At the r²SCAN+rVV10 level, the (103) surface of Cr4Pd (space group I4/mmm) shows a work function φ of 4.07 eV.
At the r2SCAN level, the (130) facet of scandium tungsten cobalt boride (ScW$_2$CoB$_3$) (space group Cmcm, #63) shows a work function φ of 4.36 eV.
At the r2SCAN level, the (11-2) surface of Ni2Pd7Sb (space group C2/m) shows a work function φ of 4.71 eV.
According to r2SCAN, the (10-17) facet of intermetallic Zr$_2$Re$_3$Zn (space group R-3m, #166) has a work function φ of 3.83 eV.
According to r2SCAN, the (001) facet of barium iridium oxide (Ba$_7$Ir$_6$O$_{19}$) (space group C2/m, #12) has a work function φ of 2.60 eV.
At the r2SCAN level, the (210) facet of intermetallic NbFeCoGa (space group F-43m, #216) shows a work function φ of 4.16 eV.
At the r2SCAN level, the (001) facet of manganese thallium arsenide (Mn$_2$TlAs$_2$) (space group I4/mmm, #139) shows a work function φ of 3.96 eV.
At the r2SCAN level, the (10-10) facet of intermetallic VCrAl (space group P-3m1, #164) shows a work function φ of 4.28 eV.